When the band of the skeletal bend at C bonded to O and Ru (mixed with the skeletal bend at Ru bonded to two C and three O; the higher in wavenumber of 2 such; 2 modes per cell) at the reacting site after the step O-Ru(C5H5)(CO)2* + H2O → O-Ru(OH)(CO)2* + CpH (earlier: RuCpEt(CO)2 binds at O-H and loses Et as C2H6) on (101)-oriented alpha-cristobalite SiO2 with 4.9 Q3 Si-OH surface sites per nm² (1.6 nm² cell) is calculated with rev-vdW-DF2 (remark: such values missed their lab check in r2SCAN+rVV10; the product may have lower forms), the harmonic wavenumber (intensity-weighted mean) is 537 cm-1.